DFT results

| formula | space group | system | method | calculated energy band gap [eV] |
|---|---|---|---|---|
| (001)-oriented Al4GeO8 surface | C2/m, no. 12 | t_film = 15.2 Å | LDA | 2.09 |